Computed values

We ran r²SCAN+rVV10 on a 2D sheet of monoclinic AuSb<sub>2</sub>S<sub>2</sub> [P2<sub>1</sub>/m] (2L) and found that its cleaving energy is 0.8 J/m2.